1. Al₆Be₈Mg₃N₁₆Si₂ (space group #164): r2SCAN meta-GGA enthalpy of formation -1.32 eV atom⁻¹
2. AgBiCu23As7S32 (space group Cmm2): r2SCANh calculated VBM–CBM gap 0.62 eV